First-principles data

With DFT (PBEsol), we obtain for a (010)-oriented surface of Bi₂AgSe₃Cl (space group P2₁/m) (6.1 Å slab) a surface energy of 0.48 J m⁻². With DFT (PBEsol), we obtain for Zn₂SnTiHf₂N₂ (space group Amm2) an average DOS within approximately ±0.4 eV of the Fermi level of 0.546 states/eV per atom and a maximum phonon frequency at Γ (simulation cell) of 433.8 cm-1.